First-principles data

| compound | method | E − E_quartz [kJ/mol per T] |
|---|---|---|
| BPO4 cancrinite framework at a temperature of 260 K and a pressure of 2.5 bar | PBE-D3(BJ) | 1.44 |
| AlPO4 with the LAU topology at 380 K and 3 bar | PBE-D3(BJ) | 11.3 |
| LAU-type SiO2 at 235 K and 1 bar | PBE-D3(BJ) | 11.5 |